{"compound": "Cl5CsPdRb2", "space_group": "P4/mbm", "method": "r2SCAN+rVV10", "conduction-band effective mass parallel to the ab plane [m₀]": 48, "c-axis electron effective mass [m₀]": 2.7}
{"compound": "GeMg3N4Sr", "space_group": "I41/a", "method": "DFT (r2SCAN)", "bulk modulus B_0 [GPa]": 121}